p(2×2)-reconstructed Ge(100) slab (initially adsorbate-free, tilted dimers) with HF added at an areal density of 1.6 nm⁻², recoil ejection of H from the surface, H atom 0.15 Å below the topmost atom, with 1 H-Ge bond to the surface, recoil along the outward surface normal, 1.28 nm² cell, 0 K by DFT-r2SCAN (remark: Bader's method divides the host's own bonds unreliably) => average Bader charge on the bonded Ge neighbours prior to recoil 0.28 e